NiCo$_{6}$Ir (P$\bar{6}$m2) was studied in PBEsol+DMFT, where its long-time d-shell moment in the paramagnet (maximum over sites) equals 0.742 μB and its maximum short-time (τ = 0) d-shell moment equals 1.618 μB.
Within PBEsol+DMFT, the (111) surface of VPd3 (Pm-3m) (6.6 Å film) is found to have a long-time d-shell moment in the paramagnet (maximum over sites) of 2.456 μB and a maximum short-time (τ = 0) d-shell moment of 2.857 μB.
The (100) surface of MnAu3 (I4/mmm) (6.0 Å film) was studied in PBEsol+DMFT, where its long-time d-shell moment in the paramagnet (maximum over sites) equals 4.047 μB and its maximum short-time (τ = 0) d-shell moment equals 4.105 μB.
Rb$_\text{Ba}$ in cubic NbBaO$_{3}$ (1 in 8) was studied in PBEsol+DMFT, where its long-time d-shell moment in the paramagnet (maximum over sites) equals 0.134 μB and its maximum short-time (τ = 0) d-shell moment equals 1.468 μB.
Within PBEsol+DMFT, Co4Ag5Cu3 (P3m1) is found to have a long-time d-shell moment in the paramagnet (maximum over sites) of 1.386 μB and a maximum short-time (τ = 0) d-shell moment of 1.790 μB.
Within PBEsol+DMFT, Rh$_\text{Pd}$ in delafossite CoPdO$_{2}$ (R$\bar{3}$m) (1 in 7) is found to have a long-time d-shell moment in the paramagnet (maximum over sites) of 0.287 μB and a maximum short-time (τ = 0) d-shell moment of 1.376 μB.
Within PBEsol+DMFT, B$_\text{C}$ in V$_{4}$C$_{2}$PS (P$\bar{6}$m2) (1 in 8) is found to have a long-time d-shell moment in the paramagnet (maximum over sites) of 0.237 μB and a maximum short-time (τ = 0) d-shell moment of 1.805 μB.
Within PBEsol+DMFT, Hf5Co4Pd (P4/mmm) is found to have a long-time d-shell moment in the paramagnet (maximum over sites) of 0.506 μB and a maximum short-time (τ = 0) d-shell moment of 1.505 μB.
Within PBEsol+DMFT, CoRh$_{4}$ (11$\bar{2}$0) (R$\bar{3}$m) (4.0 Å film) is found to have a long-time d-shell moment in the paramagnet (maximum over sites) of 1.436 μB, a maximum short-time (τ = 0) d-shell moment of 1.876 μB and a m*/m$_{band}$ of 2.344.
Cu$_\text{Ga}$ in Al$_{2}$GaCo$_{3}$ (P4/mmm) (1 in 4) was studied in PBEsol+DMFT, where its long-time d-shell moment in the paramagnet (maximum over sites) equals 0.134 μB and its maximum short-time (τ = 0) d-shell moment equals 1.347 μB.
Neutral O$_\text{i}$ in TiAg$_{2}$K$_{2}$S$_{4}$ (C222) (36-atom cell) was studied in PBEsol+DMFT, where its long-time d-shell moment in the paramagnet (maximum over sites) equals 0.027 μB and its maximum short-time (τ = 0) d-shell moment equals 1.521 μB.
Cr$_\text{Fe}$ in Fe$_{4}$BaSb$_{12}$ (Im$\bar{3}$) (1 in 8) was studied in PBEsol+DMFT, where its long-time d-shell moment in the paramagnet (maximum over sites) equals 3.168 μB and its maximum short-time (τ = 0) d-shell moment equals 3.417 μB.